DFT results

Q: What does r2SCAN+D3(BJ)-ATM give for ordered GaTe₀.₂₅Se₀.₂₅S₀.₅ in Pm?
A: The calculated direct gap E_g,dir is 1.450 eV.

Q: What does DFT-LDA give for a sheet of YHBrI in P63mc (1 layer)?
A: The calculated direct gap E_g,dir is 3.347 eV.

Task: estimate the SCAN result for the ordered BaSe₀.₅Te₀.₅(100) surface in Pmmn (11.9 Å slab).
Answer: calculated direct gap E_g,dir 1.722 eV

Q: What does r²SCAN give for the Ba1 Bi1 Cu1(11-20) surface in P-6m2 (11.6 Å slab)?
A: The calculated direct gap E_g,dir is 0.263 eV.